Computed values

We ran PBE+D3(BJ) on Sb₂Te₃ (Immm) (under 2 GPa) (remark: doubtful) and found that its electronic DOS in a window of about ±0.2 eV centered on the Fermi energy is 0.635 states/eV per atom and its enthalpy relative to the R3̄m phase is 110.2 meV atom⁻¹.

When ZnSnN2 (R3m) (-2% biaxial strain in the (0001) plane) is calculated with PET-OMAD-S (machine-learned potential), the volume is 13.1 A^3/atom.

When alpha-quartz GeO₂ (P3₂21) is calculated with DFT (PBE), the wavenumber of the lowest-lying optical phonon at the Brillouin zone centre (negative if imaginary) is 107.6 cm-1.

We ran PET-OMat-S (machine-learned potential) on IrNi2Si6 (P-3m1) and found that its wavenumber of the lowest-lying optical phonon at the Brillouin zone centre (negative if imaginary) is 65.01 cm-1.

When HfSn₃O₈ (C2/m) (biaxially strained by +2.4% in the (001) plane, cell otherwise fixed) is calculated with DFT (PBE), the computed min. direct gap is 1.475 eV.

When NaSb₂NbO₆ (P4mm) (under 1 GPa) is calculated with HSE06@PBE, the computed band gap is 1.61 eV.

We ran GFN1-xTB (tight binding) on ordered NbS₁.₅Se₀.₅ (P3m1) and found that its volume is 16.5 A^3/atom.

When MnPdPt2O6 (Cmmm) is calculated with PBE+U, the formation energy per atom is -1.23 eV atom⁻¹.